Computed values

| crystal | symmetry | case | method | remark | result |
|---|---|---|---|---|---|
| zinc-blende indium(III) arsenide | F-43m | Gd_In defect, each chemical potential set to the energy per atom of the pure element | rev-vdW-DF2 with HSE06 band edges | the guest's 4f shell is frozen; not checked against measurements | E_form (EF at midgap) -0.90 eV; defect charge state q (EF at midgap) 0.00 e |
| amorphous SiO₂ with a surface OH density of 4.1 nm⁻² | - | surface O atom (bonded to Si, and to W of the adsorbate; 0.5 Å below the adsorbate-free surface's top heavy atom) beside reacted WF6 (split into F5W (on O) and F (on Si)), areal coverage of 0.69 per square nanometer | r²SCAN on r²SCAN+rVV10 geometries | one small patch, and a learned potential made the glass; the surface is metastable, as it has a lower form; other products may be lower | Q_Bader of O (ground state) -1.28 e; Bader charge on O in the core-hole state, including the charge of the hole -0.78 e |
| amorphous Al₂O₃ substrate (OH density 7.2/nm²) after the Ru(tmm)(CO)₃ precursor chemisorbs on O-H* without ligand loss to give O-Ru(CO)₃(tmm·H)* | - | reaction Ru(CO)3(tmm·H)* + H2 → RuH(CO)3* + tmm·H2, supercell area 1.11 nm², p_gas = 10 Pa | transition-state theory on ωB97M-V//r²SCAN+rVV10 | not checked against measurements; one patch of a glass that a learned potential made; the precursor's own reaction is doubtful; the slab has a lower form | log10[k(250 °C)/s⁻¹] for the adsorbed precursor state reacting -4.0 |
| a-GaZnO (Ga:Zn = 1:2) | - | Zn atom (bonded to 4 O; 2.79 Å from the defect) at interstitial H (charge -1; as H on metal; nearest metals Zn at 1.6 Å, Zn at 1.6 Å, Zn at 2.6 Å, Zn at 2.8 Å and Zn at 3.5 Å) | HSE06 on r²SCAN geometries | such values missed their lab check; a learned potential made the glass; usually not the lowest form at this charge; includes a lasting rearrangement of the glass | electric quadrupole interaction constant C_Q(⁶⁷Zn) 28.8 MHz |
| amorphous InGaZnO₄ with a surface OH density of 6.9 nm⁻² | - | surface Ga atom (bonded to 4 O; 2.0 Å below the surface's top heavy atom; one of 2 alike) | r²SCAN on r²SCAN+rVV10 geometries | one small patch, and a learned potential made the glass; the surface is metastable, as it has a lower form | Q_Bader of Ga (ground state) 1.88 e; Bader charge on Ga in the core-hole state, including the charge of the hole 2.28 e; CLS_max − CLS_min for Ga 2p3/2 over like atoms (initial state) 0.07 eV |
| hydroxylated wurtzite ZnO(0001), with 5.6 bridging OH per nm² | - | etch step *Zn + *OH + HBr(g) → *Zn-Br + H2O(g) (HBr turning OH into H2O), 1.08 nm² cell | RPBE//r²SCAN+rVV10 | not checked against measurements; a better way to the gas may need less; no saddle was found; the polar slab has an unscreened field | overall energy barrier (largest increase from any state to a subsequent one, including desorption) 0.61 eV |
| amorphous TiO2 with 4.1 OH per nm² | - | reaction C6H11O* + H* → C6H12O at a full inhibitor layer of 3-hexyne (bound by hexyne + H* → C6H11*; 2.7 per nm²), 1.46 nm² cell | transition-state theory on optB88-vdW//r²SCAN+rVV10 | r2SCAN+rVV10 missed its lab check on layers' densities and losses; one patch of a glass that a learned potential made | Arrhenius activation energy of the forward reaction at 250 °C 0.68 eV; log10 of the forward rate constant in s⁻¹ at 250 °C 6.5; lg(k_rev/s⁻¹), T = 250 °C 12.9; Arrhenius activation energy of the gaseous product's desorption step, 250 °C 1.51 eV; log10 of the desorption rate constant of the gaseous product in s⁻¹ at 250 °C 4.2 |
| Ga2In≡As• dangling-bond center near the Al₂O₃/In₀.₅Ga₀.₅As(110) interface | - | 0.6 Å into In₀.₅Ga₀.₅As from interface 1 (top (110) face of In₀.₅Ga₀.₅As, in contact with Al₂O₃) | hybrid DFT (HSE06) | one site in one model; the defect moves or rebonds away from this site; a charge may be bound only by the small cell | net spin magnetic moment in charge state 0 1 μ_B; d_min of the As atom (bond to Al, q = 0) 2.446 Å; IAO charge of the As atom, charge state 0 -0.26 e; peak single-atom spin from Hirshfeld population analysis, on As, in the 0 charge state 0.69 μ_B |